Q: What does the Bethe-Salpeter equation (on r2SCAN's bands) give for InNa4Br5 [No. 87]?
A: The height of the first bright exciton above the lowest singlet is 0.000 meV and the separation of the lowest singlet from the first that isn't dark is 0.000 meV.